Co$_{4}$Al$_{3}$Ga$_{5}$ (P$\bar{4}$3m, no. 215) by WC (remark: doubtful: it includes the strain energy of another functional's geometry) -> ΔH$_{mix}$ relative to CoAl$_{2}$ (Fm$\bar{3}$m) and CoGa$_{2}$ (Fm$\bar{3}$m) -3.410 meV per atom